First-principles data

Ti2ZrSr3O9 (space group P4/mmm, tetragonal), +1.6% biaxial strain in the (001) plane; rigid-ion Morse (force field); strain-induced change in total energy: 6.606 meV atom⁻¹; average in-plane stress (σxx + σyy)/2 (tensile > 0): 4.941 GPa
RuB2 (space group Pmmn), -0.8% uniaxial strain along [100]; PET-MAD-S 1.6 (machine-learned potential); strain-induced change in total energy: 0.702 meV atom⁻¹; applied uniaxial stress (σ > 0 for tension): -3.204 GPa
2H-SiC, +2% biaxial strain in the (0001) plane, other dimensions held; Tersoff (force field); strain-induced change in total energy: 15.03 meV atom⁻¹; average in-plane stress (σxx + σyy)/2 (tensile > 0): 11.13 GPa
Ta5MoC3N3 (space group P3m1), -2% uniaxial strain along [11-20]; PET-OMat-S (machine-learned potential); strain-induced change in total energy: 6.137 meV atom⁻¹; applied uniaxial stress (σ > 0 for tension): -9.341 GPa